DFT results

Crystal & Symmetry & Case & Theory & Remark & CBM effective mass [m0] \\
\hline
ZrTiO4 & Cmmm & -2% biaxial strain in the (001) plane & r²SCAN & doubtful & 0.99 \\